IrSn2 on AlN(10-10) by DFT-r2SCAN → interfacial energy 2.69 J/m^2
C in place of N at the interface of HfN(111) on GaN(0001), 0.71×10¹⁴ per cm² by DFT-r2SCAN (remark: carriers limit the shift; an idealized interface; this method failed its lab check on Si and Ge) → dopant-induced shift of the electron Schottky barrier 0.01 eV
P63/mmc LaSeF(10-10) on Pnma CaH2(001) by r2SCAN+rVV10 → work of separation (WoS) 0.52 J/m^2, shortest distance across the interface 2.22 angstrom, interface dipole barrier 0.36 eV
HfO2(001) (baddeleyite structure)/K(110) interface by r2SCAN+rVV10 (remark: this method failed a lab check: a work of adhesion's change between two substrates) → interfacial cleavage energy 0.62 J/m^2, W_adh (upper limit 2 × metal surface energy) 0.26 J/m^2, contact angle 0 degrees